{"compound": "β-Ga2O3", "space_group": "C2/m", "system": "Cl on O's site next to Mg on Ga's site, charge +1, spin 1/2, on the O site with 3 Ga at a mean 1.91 Å and the Ga site with 6 O at a mean 2.00 Å, about C1 symmetry, nucleus: Cl with 2 Ga at 2.24 to 2.40 Å and 1 Mg at 2.40 Å, part of the defect, 3.14 Å from the atom with the most spin", "method": "HSE06", "remark": "the isotropic part lacks core polarization; in a test radical the isotropic part was over 25% off the all-electron value", "isotropic hyperfine parameter A_iso of chlorine-35 [MHz]": -0.95, "anisotropic HFCC b for ³⁵Cl (A∥ = a_iso + 2b) [MHz]": 0.17}
{"compound": "4H-SiC", "system": "Cl replacing C paired with vanadium replacing Si, 4H polytype, charge +2, spin 1, on the quasi-cubic site of C and the quasi-cubic site of Si, about C3v symmetry, nucleus: Cl with 3 Si at 2.29 Å and 1 V at 2.35 Å, part of the defect, 2.35 Å from the atom with the most spin", "method": "r2SCAN on HSE06 geometries", "remark": "the isotropic part lacks core polarization; in a test radical the isotropic part was over 25% off the all-electron value", "isotropic hyperfine parameter A_iso of chlorine-35 [MHz]": -6.09, "anisotropic HFCC b for ³⁵Cl (A∥ = a_iso + 2b) [MHz]": -0.32}